Relaxed structures from a DFT study of these cases:
- Hf on Ga's site with added H near the interface of amorphous Al2O3 on β-Ga2O3(-201)
- Hf on Ga's site near the interface of amorphous Al2O3 on β-Ga2O3(-201)

They can include metastable forms and reference structures, such as a clean host or a free molecule. Learned potentials proposed many of the starting structures, and made any amorphous part.

A periodic cell (Al48Ga59HHfO162, charge +1, net moment 1 μB), relaxed in r2SCAN:
271
Lattice="10.5862 0 0 0.3246 10.5813 0 0 0 25.3893" pbc="T T T"
Al 0.461 9.933 0.016
Ga 5.972 8.677 0.12
Ga 3.683 6.654 0.203
Ga 9.881 2.253 0.333
Ga 7.827 0.141 0.405
Ga 1.692 4.232 0.435
O 3.38 4.855 0.812
O 5.449 6.939 0.779
O 7.604 9.076 1.034
O 0.982 2.671 1.081
O 6.207 4.016 1.147
O 0.399 5.513 1.06
O 8.388 6.129 1.143
O 4.766 9.949 1.088
O 9.588 0.469 1.169
O 3.883 1.909 1.223
O 6.655 1.43 1.251
O 2.612 7.689 1.265
O 10.487 8.491 1.291
O 1.849 10.43 1.296
O 8.812 3.381 1.392
Ga 6.461 5.877 2.002
Ga 4.345 3.756 2.067
Ga 3.213 9.274 2.139
Ga 2.081 1.598 2.212
Ga 1.039 7.181 2.214
Ga 8.693 8.019 2.168
Ga 5.073 0.786 2.397
Ga 7.273 2.892 2.463
Ga 9.385 4.941 2.453
Ga 10.841 10.112 2.609
O 4.945 5.301 3.117
O 7.127 7.35 3.145
O 2.77 3.204 3.151
O 9.896 6.712 3.235
O 3.32 0.38 3.275
O 5.51 2.517 3.317
O 7.673 4.63 3.34
O 2.066 6.034 3.412
O 4.283 8.193 3.403
O 1.492 8.83 3.379
O 9.266 9.439 3.449
O 0.634 1.069 3.48
O 6.451 10.256 3.502
O 8.321 1.768 3.596
O 10.518 3.932 3.56
Ga 3.784 6.495 3.917
Ga 1.661 4.356 4.041
Ga 5.989 8.529 3.987
Ga 7.796 0.096 4.132
Ga 10.012 2.262 4.124
Ga 3.19 0.526 5.121
Ga 9.75 6.891 5.095
Ga 5.386 2.636 5.165
Ga 7.573 4.764 5.179
Ga 1.372 8.967 5.205
O 4.881 0.962 5.722
O 9.264 5.225 5.73
O 0.836 7.301 5.733
O 3.048 9.449 5.746
O 7.062 3.097 5.767
O 3.664 6.61 5.84
O 2.06 1.723 5.932
O 4.236 3.832 5.924
O 1.497 4.498 5.914
O 6.422 5.954 5.933
O 8.604 8.062 5.92
O 5.854 8.707 5.88
O 7.678 0.266 5.979
O 9.867 2.401 5.979
O 10.794 10.169 5.974
Ga 0.501 1.151 6.944
Ga 2.686 3.239 6.925
Ga 4.866 5.372 6.885
Ga 1.899 6.244 6.899
Ga 7.068 7.488 6.915
Ga 4.094 8.355 6.886
Ga 9.22 9.597 6.947
Ga 8.107 2.029 6.99
Ga 10.292 4.154 6.962
Ga 6.247 10.483 6.952
O 3.122 5.026 7.932
O 5.274 7.114 7.931
O 9.316 0.782 7.982
O 6.552 1.443 8.009
O 0.924 2.915 7.967
O 8.735 3.571 8.015
O 0.375 5.659 8.015
O 2.532 7.778 7.963
O 7.447 9.228 7.967
O 4.719 9.868 7.995
O 1.541 0.11 8.204
O 3.718 2.207 8.22
O 8.074 6.436 8.229
O 10.232 8.534 8.208
O 5.839 4.38 8.293
Ga 1.35 9.003 8.661
Ga 3.249 0.51 8.752
Ga 5.413 2.65 8.777
Ga 7.577 4.759 8.79
Ga 9.781 6.846 8.778
Ga 2.876 5.101 9.725
Ga 5.216 7.367 9.726
Ga 9.181 0.928 9.821
Ga 0.766 3.046 9.809
Ga 7.341 9.39 9.813
O 0.281 1.384 10.401
O 2.471 3.465 10.402
O 6.864 7.707 10.422
O 9.011 9.837 10.408
O 4.55 5.714 10.532
O 5.863 0.006 10.611
O 3.113 0.638 10.64
O 8.033 2.115 10.639
O 10.194 4.229 10.622
O 1.785 6.279 10.627
O 4.049 8.473 10.617
O 1.195 9.162 10.559
O 5.311 2.791 10.669
O 7.457 4.882 10.687
O 9.68 7.004 10.678
H 4.217 6.064 11.402
Ga 1.322 0.373 11.626
Ga 6.508 1.506 11.648
Ga 3.539 2.416 11.645
Ga 8.68 3.625 11.661
Ga 0.187 5.706 11.695
Ga 7.885 6.631 11.698
Hf 2.386 7.91 11.662
Ga 9.994 8.784 11.657
Ga 4.681 10.052 11.665
Ga 5.81 4.419 11.779
O 1.994 1.847 12.649
O 4.153 3.958 12.648
O 10.704 10.295 12.617
O 4.741 1.176 12.725
O 6.322 6.05 12.685
O 8.502 8.172 12.678
O 2.873 9.665 12.721
O 9.728 2.577 12.848
O 6.974 3.264 12.792
O 9.119 5.417 12.784
O 0.675 7.574 12.846
O 7.529 0.438 12.851
O 1.31 4.698 12.858
O 3.582 6.724 12.876
O 5.672 8.904 12.851
Ga 9.222 0.903 13.382
Ga 0.82 3.019 13.425
Ga 2.983 5.071 13.522
Ga 5.237 7.258 13.537
Ga 7.359 9.359 13.452
Al 4.668 1.228 14.539
Al 2.79 9.779 14.501
Al 6.909 3.378 14.602
Al 9.136 5.511 14.617
Al 0.553 7.659 14.675
O 6.294 1.76 15.017
O 4.458 10.17 14.958
O 8.566 3.889 15.09
O 0.189 5.978 15.127
O 1.284 0.296 15.157
O 9.083 0.995 15.209
O 5.678 4.544 15.232
O 2.177 8.254 15.177
O 0.752 2.969 15.251
O 2.902 5.078 15.309
O 8 6.689 15.322
O 7.255 9.495 15.284
O 3.526 2.336 15.36
O 5.32 7.373 15.359
O 9.975 8.776 15.428
Al 1.853 1.753 16.045
Al 6.441 6.084 15.981
Al 4.077 3.902 16.141
Al 7.296 0.692 16.152
Al 9.637 2.759 16.246
Al 5.561 9.071 16.204
Al 10.486 10.38 16.212
Al 1.347 5.151 16.477
Al 8.454 8.306 16.463
Al 2.341 8.322 17.014
O 5.641 0.141 17.081
O 0.106 1.406 17.144
O 7.958 2.289 17.056
O 10.466 4.193 17.213
O 1.488 6.791 17.34
O 3.949 9.068 17.271
O 8.717 10.217 17.258
O 2.641 4.16 17.447
O 6.945 5.241 17.428
O 6.743 8.075 17.356
O 1.044 9.49 17.453
O 2.607 1.057 17.562
O 5.093 3.517 17.686
O 9.307 7.188 17.715
Al 4.09 0.158 17.942
Al 6.978 3.401 18.129
Al 1.075 0.453 18.31
Al 8.23 5.928 18.399
Al 3.803 4.108 18.749
Al 0.323 7.406 18.711
Al 7.789 0.518 18.859
Al 10.219 4.088 18.949
O 8.467 4.235 19.018
Al 6.623 8.253 19.139
O 6.628 1.898 19.177
O 10.7 5.737 19.567
O 2.105 7.903 19.598
O 4.369 0.44 19.682
O 4.168 5.561 19.662
O 7.485 6.794 19.739
O 4.918 8.334 19.715
O 7.545 9.614 19.724
O 9.158 0.676 19.894
O 0.478 2.852 19.859
O 10.301 8.577 19.926
O 1.179 0.16 19.969
O 3.487 2.925 20.014
Al 3.602 7.172 20.125
Al 5.215 2.058 20.291
Al 1.943 3.054 20.837
Al 4.413 9.705 20.807
Al 10.536 1.259 20.919
Al 1.232 9.093 20.859
Al 9.063 9.588 20.886
O 5.817 3.716 20.958
Al 5.031 5.293 21.342
Al 0.328 5.811 21.319
Al 7.989 6.484 21.415
O 1.666 4.648 21.673
O 9.245 5.228 21.842
O 4.088 6.853 21.804
O 2.915 9.407 21.768
O 8.65 8.021 21.933
O 10.604 10.224 21.927
O 5.404 1.468 21.98
O 1.573 1.806 21.963
O 0.916 7.321 21.992
O 6.406 6.229 22.084
O 5.55 9.307 22.086
O 9.5 2.199 22.231
O 8.148 10.544 22.311
Al 6.166 0.06 22.747
Al 5.614 3.13 22.763
O 4.293 4.397 22.76
Al 5.485 7.634 22.833
Al 8.896 3.722 22.896
Al 9.258 0.641 23.217
Al 2.654 4.748 23.173
O 7.198 3.7 23.485
Al 3.105 9.4 23.56
Al 1.743 1.707 23.686
Al 0.984 7.364 23.729
Al 8.628 8.278 23.684
O 6.92 7.952 23.995
O 3.062 0.52 24.097
O 2.068 3.394 24.151
O 2.194 6.124 24.208
O 9.872 7.029 24.23
O 4.269 8.149 24.187
O 1.525 8.946 24.255
O 0.238 1.018 24.356
O 5.277 2.414 24.405
O 9.765 4.13 24.403
O 9.41 9.72 24.4
O 6.211 10.492 24.5
O 8.262 1.664 24.664
Al 4.496 0.966 25.135
Al 6.827 2.877 25.14
Al 9.585 5.645 25.283

A periodic cell (Al48Ga59HHfO162, charge +2), relaxed in r2SCAN:
271
Lattice="10.5862 0 0 0.3246 10.5813 0 0 0 25.3893" pbc="T T T"
Al 0.463 9.934 0.016
Ga 5.975 8.676 0.123
Ga 3.685 6.654 0.201
Ga 9.885 2.254 0.334
Ga 7.83 0.138 0.407
Ga 1.694 4.233 0.432
O 3.379 4.856 0.824
O 5.449 6.94 0.79
O 7.603 9.077 1.047
O 0.985 2.675 1.092
O 0.399 5.512 1.071
O 4.769 9.945 1.1
O 9.592 0.467 1.177
O 3.885 1.908 1.229
O 6.211 4.014 1.153
O 8.392 6.13 1.154
O 6.657 1.425 1.262
O 2.617 7.682 1.278
O 10.488 8.487 1.302
O 1.852 10.426 1.304
O 8.823 3.375 1.407
Ga 6.463 5.874 2.004
Ga 4.346 3.754 2.068
Ga 3.217 9.271 2.138
Ga 2.084 1.595 2.213
Ga 1.04 7.175 2.215
Ga 8.695 8.015 2.171
Ga 5.078 0.783 2.394
Ga 7.277 2.886 2.461
Ga 9.392 4.937 2.454
Ga 10.844 10.106 2.61
O 4.947 5.298 3.127
O 2.776 3.197 3.165
O 9.899 6.707 3.249
O 7.13 7.347 3.156
O 3.323 0.378 3.282
O 5.513 2.513 3.322
O 7.678 4.624 3.341
O 2.062 6.033 3.427
O 4.279 8.194 3.418
O 1.492 8.824 3.389
O 0.639 1.061 3.491
O 9.271 9.432 3.463
O 6.449 10.257 3.517
O 8.319 1.765 3.607
O 10.518 3.932 3.577
Ga 3.781 6.493 3.911
Ga 1.664 4.35 4.042
Ga 5.988 8.529 3.979
Ga 7.798 0.091 4.131
Ga 10.014 2.256 4.115
Ga 3.192 0.521 5.12
Ga 9.766 6.881 5.103
Ga 5.389 2.626 5.162
Ga 7.58 4.75 5.172
Ga 1.377 8.958 5.208
O 4.879 0.958 5.737
O 9.263 5.221 5.741
O 7.065 3.086 5.768
O 3.663 6.605 5.844
O 0.844 7.298 5.762
O 3.048 9.448 5.762
O 2.069 1.718 5.943
O 4.233 3.821 5.917
O 1.498 4.493 5.92
O 6.43 5.947 5.909
O 8.622 8.052 5.941
O 5.858 8.704 5.881
O 7.678 0.253 5.985
O 9.87 2.389 5.976
O 10.801 10.156 5.99
Ga 0.504 1.147 6.937
Ga 2.687 3.243 6.931
Ga 10.302 4.145 6.948
Ga 4.869 5.357 6.855
Ga 1.909 6.232 6.923
Ga 7.073 7.477 6.893
Ga 4.098 8.351 6.889
Ga 8.107 2.016 6.982
Ga 9.223 9.594 6.958
Ga 6.249 10.471 6.951
O 3.12 5.017 7.944
O 5.291 7.092 7.885
O 9.31 0.77 7.981
O 6.554 1.427 8.021
O 0.924 2.907 7.961
O 8.756 3.548 8.012
O 0.363 5.657 8.013
O 2.554 7.774 7.99
O 7.435 9.218 7.98
O 4.719 9.861 8.002
O 1.544 0.11 8.204
O 3.722 2.209 8.219
O 5.888 4.343 8.224
O 8.068 6.428 8.232
O 10.24 8.537 8.226
Ga 3.254 0.514 8.732
Ga 1.361 9.001 8.658
Ga 5.417 2.649 8.773
Ga 7.603 4.733 8.776
Ga 9.777 6.848 8.768
Ga 5.328 7.044 9.676
Ga 9.152 0.916 9.816
Ga 0.747 3.038 9.794
Ga 2.977 5.08 9.774
Ga 7.28 9.383 9.822
O 0.259 1.37 10.376
O 2.442 3.453 10.391
O 4.63 5.555 10.442
O 6.867 7.675 10.419
O 8.976 9.822 10.396
O 3.103 0.619 10.623
O 8.007 2.117 10.612
O 10.157 4.207 10.595
O 1.797 6.248 10.622
O 1.285 9.142 10.554
O 5.271 2.768 10.658
O 7.452 4.898 10.663
O 9.704 7.006 10.673
O 4.242 8.292 10.716
O 6.154 10.579 10.665
H 4.928 8.184 11.429
Ga 1.305 0.347 11.584
Ga 3.497 2.457 11.647
Ga 9.967 8.775 11.647
Ga 6.495 1.553 11.651
Ga 8.627 3.629 11.654
Ga 5.69 4.509 11.711
Ga 10.756 5.659 11.651
Ga 7.878 6.616 11.713
Hf 2.352 7.816 11.729
Ga 4.639 10.215 11.782
O 1.958 1.832 12.613
O 10.682 10.287 12.577
O 6.917 3.301 12.741
O 4.111 3.957 12.665
O 6.305 6.065 12.691
O 8.476 8.175 12.664
O 2.902 9.657 12.692
O 7.499 0.437 12.836
O 4.713 1.232 12.764
O 9.693 2.566 12.817
O 1.28 4.686 12.839
O 9.108 5.421 12.764
O 5.628 8.858 12.812
O 0.666 7.594 12.858
O 3.509 6.785 13.03
Ga 9.2 0.891 13.368
Ga 0.786 3.002 13.406
Ga 7.324 9.355 13.44
Ga 2.95 5.079 13.52
Ga 5.205 7.208 13.602
Al 2.785 9.781 14.493
Al 4.66 1.247 14.591
Al 6.879 3.412 14.561
Al 9.124 5.521 14.61
Al 0.546 7.667 14.705
O 4.457 10.169 14.929
O 6.293 1.789 15
O 1.277 0.304 15.129
O 8.544 3.899 15.057
O 10.763 5.983 15.117
O 9.068 0.991 15.19
O 0.722 2.961 15.224
O 5.659 4.571 15.224
O 2.164 8.274 15.187
O 2.865 5.063 15.306
O 7.987 6.698 15.313
O 7.23 9.504 15.265
O 3.505 2.346 15.376
O 5.315 7.379 15.4
O 9.957 8.786 15.426
Al 1.825 1.755 16.041
Al 6.442 6.087 16
Al 7.288 0.719 16.146
Al 9.622 2.774 16.23
Al 4.056 3.917 16.152
Al 5.554 9.086 16.217
Al 10.47 10.388 16.21
Al 1.342 5.166 16.485
Al 8.443 8.317 16.472
O 5.615 0.176 17.049
O 7.956 2.306 17.039
Al 2.332 8.343 17.03
O 0.095 1.416 17.126
O 10.462 4.197 17.2
O 8.698 10.231 17.25
O 1.469 6.81 17.329
O 3.942 9.092 17.27
O 6.95 5.245 17.436
O 6.743 8.102 17.364
O 1.029 9.511 17.448
O 2.638 4.189 17.463
O 2.587 1.07 17.559
O 5.09 3.527 17.68
O 9.299 7.194 17.713
Al 4.077 0.181 17.943
Al 6.979 3.406 18.126
Al 1.056 0.471 18.314
Al 8.237 5.926 18.41
Al 0.315 7.407 18.713
Al 3.808 4.118 18.756
Al 7.791 0.519 18.867
Al 10.222 4.083 18.942
O 8.472 4.231 19.016
O 6.629 1.899 19.168
Al 6.625 8.256 19.151
O 10.695 5.736 19.561
O 2.108 7.908 19.584
O 4.372 0.446 19.68
O 4.177 5.569 19.668
O 7.488 6.795 19.745
O 4.918 8.34 19.718
O 7.548 9.618 19.73
O 0.486 2.846 19.849
O 9.167 0.678 19.889
O 10.302 8.578 19.928
O 1.182 0.161 19.969
O 3.494 2.928 20.014
Al 3.603 7.178 20.13
Al 5.221 2.063 20.292
Al 1.947 3.053 20.833
Al 4.415 9.712 20.808
Al 10.541 1.26 20.924
Al 1.236 9.096 20.856
Al 9.066 9.587 20.892
O 5.822 3.718 20.959
Al 5.034 5.296 21.345
Al 0.33 5.809 21.316
Al 7.991 6.484 21.422
O 1.667 4.646 21.67
O 9.249 5.228 21.846
O 4.087 6.856 21.81
O 2.916 9.407 21.768
O 8.654 8.022 21.938
O 10.606 10.225 21.93
O 5.409 1.47 21.981
O 1.574 1.807 21.962
O 0.922 7.318 21.989
O 6.408 6.231 22.09
O 5.546 9.31 22.093
O 9.503 2.2 22.236
O 8.15 10.544 22.317
Al 6.168 0.061 22.751
Al 5.616 3.132 22.763
O 4.294 4.397 22.762
Al 5.486 7.635 22.836
Al 8.9 3.723 22.899
Al 9.261 0.642 23.219
Al 2.655 4.748 23.17
O 7.201 3.701 23.488
Al 3.107 9.399 23.56
Al 1.745 1.707 23.684
Al 0.987 7.363 23.727
Al 8.63 8.28 23.686
O 6.922 7.954 24.001
O 3.062 0.519 24.1
O 2.069 3.394 24.153
O 2.194 6.12 24.215
O 9.875 7.031 24.235
O 4.27 8.146 24.196
O 1.528 8.944 24.26
O 0.241 1.02 24.362
O 5.278 2.416 24.407
O 9.765 4.129 24.413
O 9.411 9.722 24.408
O 6.212 10.493 24.508
O 8.263 1.667 24.673
Al 4.496 0.97 25.133
Al 6.829 2.879 25.136
Al 9.587 5.648 25.286

A periodic cell (Al48Ga59HHfO162, charge +2), relaxed in r2SCAN:
271
Lattice="10.5862 0 0 0.3246 10.5813 0 0 0 25.3893" pbc="T T T"
Al 0.462 9.941 0.014
Ga 5.975 8.682 0.119
Ga 3.683 6.661 0.199
Ga 9.883 2.263 0.331
Ga 7.829 0.145 0.406
Ga 1.692 4.241 0.427
O 3.377 4.864 0.825
O 5.447 6.948 0.791
O 7.6 9.085 1.047
O 0.983 2.685 1.092
O 0.396 5.52 1.07
O 4.767 9.953 1.098
O 9.59 0.476 1.176
O 3.884 1.916 1.229
O 6.21 4.021 1.153
O 8.388 6.136 1.153
O 6.656 1.431 1.264
O 2.617 7.69 1.277
O 10.487 8.495 1.301
O 1.851 10.436 1.303
O 8.822 3.383 1.412
Ga 6.463 5.883 2.003
Ga 4.346 3.762 2.067
Ga 3.216 9.28 2.137
Ga 2.083 1.604 2.211
Ga 1.039 7.184 2.213
Ga 8.694 8.024 2.169
Ga 5.078 0.791 2.394
Ga 7.276 2.896 2.462
Ga 9.39 4.945 2.455
Ga 10.843 10.117 2.607
O 4.949 5.305 3.129
O 2.777 3.205 3.168
O 9.897 6.717 3.244
O 7.13 7.354 3.159
O 3.322 0.388 3.281
O 5.512 2.523 3.324
O 7.675 4.636 3.348
O 2.063 6.043 3.428
O 4.28 8.203 3.419
O 1.492 8.836 3.384
O 0.637 1.072 3.491
O 9.271 9.443 3.462
O 6.448 10.266 3.519
O 8.318 1.779 3.614
O 10.517 3.943 3.579
Ga 3.784 6.502 3.909
Ga 1.663 4.36 4.04
Ga 5.99 8.537 3.983
Ga 7.798 0.102 4.13
Ga 10.014 2.267 4.12
Ga 3.192 0.532 5.119
Ga 9.754 6.897 5.095
Ga 5.389 2.642 5.164
Ga 7.576 4.769 5.18
Ga 1.374 8.974 5.203
O 4.879 0.972 5.734
O 9.263 5.236 5.742
O 0.835 7.312 5.744
O 7.06 3.108 5.78
O 3.668 6.615 5.845
O 3.046 9.46 5.757
O 2.066 1.727 5.943
O 4.242 3.835 5.938
O 1.503 4.504 5.92
O 6.428 5.956 5.947
O 8.609 8.064 5.931
O 5.856 8.711 5.886
O 7.681 0.27 5.984
O 9.871 2.407 5.982
O 10.8 10.172 5.987
Ga 0.503 1.158 6.944
Ga 2.689 3.245 6.927
Ga 4.868 5.378 6.887
Ga 1.903 6.25 6.894
Ga 7.07 7.494 6.917
Ga 4.097 8.361 6.881
Ga 9.222 9.603 6.947
Ga 6.25 10.488 6.948
Ga 8.111 2.034 6.986
Ga 10.296 4.159 6.958
O 3.124 5.036 7.937
O 5.273 7.122 7.935
O 9.317 0.789 7.985
O 6.556 1.448 8.012
O 0.927 2.924 7.97
O 8.738 3.576 8.017
O 0.379 5.665 8.016
O 2.534 7.784 7.965
O 7.447 9.235 7.97
O 4.723 9.874 7.996
O 1.545 0.116 8.205
O 3.722 2.214 8.223
O 8.077 6.441 8.232
O 10.235 8.539 8.209
O 5.842 4.386 8.297
Ga 3.253 0.515 8.745
Ga 1.352 9.01 8.655
Ga 5.417 2.656 8.771
Ga 7.58 4.764 8.784
Ga 9.784 6.852 8.771
Ga 2.875 5.112 9.725
Ga 5.215 7.379 9.725
Ga 9.184 0.935 9.822
Ga 0.769 3.052 9.81
Ga 7.343 9.399 9.814
O 0.286 1.388 10.391
O 2.475 3.474 10.39
O 6.864 7.713 10.408
O 9.016 9.842 10.397
O 4.544 5.729 10.519
O 1.201 9.165 10.548
O 5.865 0.014 10.603
O 3.118 0.645 10.63
O 8.036 2.123 10.63
O 10.197 4.236 10.613
O 1.786 6.291 10.617
O 4.049 8.483 10.606
O 5.316 2.797 10.659
O 7.459 4.886 10.676
O 9.683 7.008 10.666
H 4.219 6.073 11.396
Ga 1.326 0.38 11.62
Ga 6.512 1.513 11.649
Ga 3.543 2.423 11.636
Ga 9.997 8.79 11.65
Ga 8.683 3.632 11.66
Ga 0.189 5.714 11.692
Ga 7.886 6.637 11.688
Hf 2.388 7.918 11.664
Ga 4.684 10.06 11.663
Ga 5.816 4.422 11.774
O 1.995 1.861 12.628
O 4.154 3.971 12.624
O 10.706 10.301 12.6
O 4.745 1.185 12.712
O 6.318 6.06 12.659
O 8.499 8.18 12.658
O 2.876 9.677 12.71
O 7.539 0.437 12.834
O 9.737 2.576 12.83
O 6.978 3.269 12.782
O 1.318 4.702 12.841
O 9.118 5.422 12.767
O 0.671 7.577 12.833
O 5.679 8.905 12.834
O 3.59 6.727 12.859
Ga 9.228 0.907 13.38
Ga 0.822 3.026 13.421
Ga 2.987 5.076 13.517
Ga 5.241 7.263 13.532
Ga 7.362 9.365 13.45
Al 4.671 1.233 14.536
Al 2.791 9.789 14.498
Al 6.915 3.383 14.603
Al 9.137 5.52 14.61
Al 0.553 7.666 14.675
O 4.463 10.172 14.938
O 6.299 1.762 14.997
O 1.286 0.311 15.138
O 8.576 3.895 15.068
O 0.192 5.983 15.11
O 9.085 1 15.199
O 0.756 2.981 15.241
O 5.683 4.553 15.217
O 2.177 8.262 15.164
O 3.528 2.345 15.345
O 2.906 5.085 15.298
O 7.998 6.698 15.303
O 5.322 7.379 15.346
O 7.256 9.501 15.276
O 9.973 8.786 15.418
Al 1.854 1.762 16.04
Al 6.445 6.093 15.978
Al 4.08 3.908 16.137
Al 7.292 0.703 16.151
Al 9.638 2.771 16.241
Al 5.56 9.078 16.199
Al 10.483 10.389 16.21
Al 1.349 5.157 16.474
Al 8.454 8.315 16.462
O 7.953 2.308 17.03
Al 2.341 8.33 17.011
O 5.637 0.152 17.065
O 0.107 1.416 17.133
O 10.467 4.2 17.206
O 1.484 6.8 17.327
O 6.741 8.079 17.347
O 3.95 9.077 17.259
O 8.714 10.228 17.253
O 2.644 4.167 17.435
O 6.953 5.246 17.417
O 1.046 9.505 17.441
O 2.608 1.065 17.554
O 5.096 3.526 17.676
O 9.307 7.193 17.706
Al 4.091 0.166 17.939
Al 6.98 3.407 18.122
Al 1.076 0.465 18.306
Al 8.235 5.929 18.396
Al 3.805 4.112 18.743
Al 0.324 7.407 18.709
Al 7.787 0.514 18.866
Al 10.22 4.089 18.945
O 8.469 4.235 19.011
Al 6.622 8.251 19.136
O 6.629 1.899 19.165
O 10.697 5.739 19.562
O 2.105 7.905 19.587
O 4.373 0.442 19.678
O 4.169 5.564 19.659
O 7.487 6.793 19.735
O 4.917 8.337 19.712
O 7.544 9.611 19.723
O 9.156 0.677 19.896
O 0.481 2.851 19.853
O 10.302 8.579 19.923
O 1.178 0.163 19.964
O 3.489 2.927 20.005
Al 3.601 7.175 20.122
Al 5.219 2.061 20.287
Al 1.946 3.055 20.831
Al 4.414 9.708 20.804
Al 10.537 1.262 20.918
Al 1.234 9.097 20.854
Al 9.064 9.586 20.886
O 5.819 3.717 20.955
Al 5.032 5.295 21.338
Al 0.329 5.812 21.315
Al 7.989 6.484 21.413
O 1.666 4.649 21.669
O 9.247 5.229 21.843
O 4.086 6.855 21.803
O 2.915 9.409 21.765
O 8.652 8.021 21.931
O 10.605 10.226 21.928
O 5.407 1.471 21.979
O 1.573 1.809 21.96
O 0.919 7.321 21.99
O 6.407 6.232 22.082
O 5.545 9.31 22.091
O 9.501 2.202 22.235
O 8.148 10.541 22.317
Al 6.165 0.062 22.748
Al 5.614 3.133 22.759
O 4.293 4.399 22.758
Al 5.485 7.634 22.831
Al 8.897 3.726 22.897
Al 9.26 0.643 23.215
Al 2.655 4.752 23.168
O 7.198 3.704 23.485
Al 3.105 9.402 23.556
Al 1.743 1.711 23.682
Al 0.984 7.367 23.727
Al 8.628 8.285 23.679
O 6.92 7.956 23.997
O 3.06 0.522 24.099
O 2.068 3.398 24.151
O 2.191 6.122 24.215
O 9.872 7.036 24.234
O 4.268 8.148 24.192
O 1.527 8.947 24.26
O 0.239 1.025 24.361
O 5.275 2.42 24.406
O 9.761 4.132 24.414
O 9.409 9.726 24.407
O 6.21 10.497 24.506
O 8.26 1.673 24.674
Al 4.493 0.974 25.132
Al 6.825 2.884 25.134
Al 9.583 5.654 25.285
